Formula, Symmetry, Method, Mixing energy relative to ZnGeN2 and CdGeN2 in the Pna21 structure [meV/atom]
ZnCd3Ge4N8, P1, r²SCAN, 15.84